With r2SCAN+rVV10, we obtain for the reaction Ge-O-H* + LaCp3 → Ge-O-La(C5H5)2* + CpH (next cycle's ligand exchange; following O-H* + GeCl4 → O-GeCl3* + HCl and then O-GeCl3* + H2O → O-GeCl2(OH)* + HCl and then O-GeCl2(OH)* + H2O → O-GeCl(OH)2* + HCl and then O-GeCl(OH)2* + H2O → O-Ge(OH)3* + HCl; the grafted Ge is bonded to one O of the surface) on α-cristobalite SiO$_{2}$(101) slab with 4.9 single Si–OH groups per square nanometer of surface (1.63 nm² supercell) (remark: this method missed its lab check on barriers) an E$_{a}$ (from the adsorbed state) of 0.62 eV, a transition-state energy relative to the separated reactants of -0.85 eV, an E(TS) − E(adsorbed products) of 0.37 eV and an overall energy barrier including desorption (largest rise from any state to a subsequent one) of 1.01 eV.